Computed values

Crystal; Symmetry; Theory; E_form [eV per atom]
tetragonal Ta2TiVN4; P4mm, No. 99; DFT (r2SCAN); -1.28